{"formula": "RbTlAu2I4", "sg": "I222", "xc": "PBEsol", "θD from the mean sound velocity [K]": 68.11}
{"formula": "Sr2Cd2In6O12Te", "sg": "Fmm2", "xc": "SevenNet-0 (machine-learned potential)", "θD from the mean sound velocity [K]": 198.6}
{"formula": "Ti3W3Si4", "sg": "Amm2", "xc": "PBEsol", "θD from the mean sound velocity [K]": 499.6}
{"formula": "V4Hf", "sg": "#12", "xc": "r2SCAN", "remark": "doubtful: it relaxed to a cell whose proportions differ from the given one's by over 8%", "θD from the mean sound velocity [K]": 279.5}
{"formula": "Al8CdCaO14", "sg": "#5", "xc": "PBE0", "θD from the mean sound velocity [K]": 562.0}
{"formula": "AlScBeSe4", "sg": "#82", "xc": "BEEF-vdW", "θD from the mean sound velocity [K]": 238.1}
{"formula": "AlCdAsTe", "sg": "#160", "xc": "r2SCAN", "θD from the mean sound velocity [K]": 247.0}
{"formula": "ZnSrBaGe", "sg": "#160", "xc": "PBEsol", "θD from the mean sound velocity [K]": 184.5}
{"formula": "Y5LiS8", "sg": "I-4", "xc": "PBEsol", "θD from the mean sound velocity [K]": 396.2}
{"formula": "PtBa2H4", "sg": "#139", "xc": "BLYP+D3(BJ)-ATM", "θD from the mean sound velocity [K]": 184.7}
{"formula": "TiSiC2", "sg": "#115", "xc": "PBEsol", "θD from the mean sound velocity [K]": 592.5}
{"formula": "D022 MoNi3", "sg": "I4/mmm", "xc": "HSE06", "θD from the mean sound velocity [K]": 476.9}
{"formula": "Cs2MgPbS4", "sg": "I-42m", "xc": "PBEsol+D3", "θD from the mean sound velocity [K]": 185.6}
{"formula": "Be2CdZnO4", "sg": "P3m1", "xc": "GAM", "θD from the mean sound velocity [K]": 418.2}
{"formula": "WLaO4", "sg": "#65", "xc": "PBEsol", "θD from the mean sound velocity [K]": 356.1}
{"formula": "As2STeSe", "sg": "#10", "xc": "rVV10", "θD from the mean sound velocity [K]": 241.1}
{"formula": "ZnYSn2", "sg": "I4/mmm", "xc": "PBEsol", "θD from the mean sound velocity [K]": 284.9}
{"formula": "Si4GeSn3", "sg": "Amm2", "xc": "LDA", "θD from the mean sound velocity [K]": 348.8}
{"formula": "LuNa3I6", "sg": "#146", "xc": "PBEsol", "θD from the mean sound velocity [K]": 114.1}
{"formula": "RbTaSCl4", "sg": "C2", "xc": "rVV10", "θD from the mean sound velocity [K]": 160.7}
{"formula": "InV2", "sg": "#139", "xc": "HISS", "θD from the mean sound velocity [K]": 481.1}
{"formula": "ordered Ga0.8Al0.2Sb", "sg": "#119", "xc": "PBEsol", "θD from the mean sound velocity [K]": 260.9}
{"formula": "Zn2MgSe3", "sg": "#156", "xc": "PBEsol", "θD from the mean sound velocity [K]": 255.0}
{"formula": "Ga2NbMg", "sg": "#123", "xc": "r2SCAN", "θD from the mean sound velocity [K]": 403.2}